We ran r2SCAN meta-GGA on H migration by the interstitial mechanism in Re in P63/mmc (at the highest saddle for diffusion along [001], H next to 3 Re) and found that its shortest H-Re distance is 1.71 Å, its distance of H from the nearest ideal Re site is 1.60 Å and its length of H's hop is 2.24 Å.